Formula  Symmetry  System  Method  Remark  Result
NbAu2  I4/mmm, #139  -  MACE-MPA-0 (machine-learned potential)  without LO-TO splitting  highest phonon wavenumber at q = 0 (without LO–TO splitting) 172 cm⁻¹
RbC2N2Br  C2/m  -0.75% biaxial strain in the (001) plane  GW (G0W0 from HSE06)  -  theoretical VBM–CBM gap 8.59 eV
Ca2AuCuP2  P-6m2, #187  +1% (10-10) biaxial strain, out-of-plane dimension fixed  SevenNet-0 (machine-learned potential)  -  wavenumber of the lowest-lying optical phonon at the Brillouin zone centre (negative if imaginary) 38.70 cm⁻¹
Ge4AsP3Se4  P1, #1  -  r²SCAN+D3(BJ)  -  ω_max(Γ) of the simulation cell 417.6 cm⁻¹; enthalpy of mixing ΔH_mix from the C2/m end members GeAsSe and GePSe 3.198 meV per atom
AgSn2  Fm-3m, #225  -0.8% (111) biaxial strain  vdW-DF  doubtful  N(E) within ~0.2 eV of EF 0.577 states/eV per atom; average Fermi velocity 9.563 10⁵ m/s
Mg2La2Pd  I4/mmm, #139  +1.5% (001) biaxial strain  HSEsol  doubtful  N(E) within ~0.2 eV of EF 0.635 states/eV per atom
LiInSi2O6  C222, #21  -  vdW-DF-cx  doubtful: it includes the strain energy of another functional's geometry  formation energy -2.37 eV/atom
Cu4Si  I4/m, #87  +1.5% axial strain in the [001] direction  HSE  without LO-TO splitting  highest phonon wavenumber at q = 0 (without LO–TO splitting) 265 cm⁻¹